Crystal & Space group & lab value & Functional & Energy of formation [eV per atom] \\
\hline
AmLiRb$_{2}$Br$_{6}$ & No. 225 & - & r2SCAN+rVV10 & -1.9 \\
GaSi64 & P-43m & - & r2SCAN & 0.0 \\
GaInBa$_{2}$O$_{5}$ & No. 74 & - & r2SCAN & -2.5 \\
FeY$_{3}$Se & No. 11 & - & r2SCAN & -0.7 \\
Ta2O5 & C2/m & Ta2O5 (phase not stated): formation enthalpy -2020 kJ/mol & r2SCAN+rVV10 & -3.1 \\
K$_{5}$BrCl$_{4}$ & No. 12 & - & r2SCAN+rVV10 & -2.2 \\
RhZr$_{6}$Se$_{2}$ & No. 189 & - & r2SCAN & -0.9 \\
AuBa$_{6}$N$_{3}$ & No. 11 & - & r2SCAN+rVV10 & -0.7 \\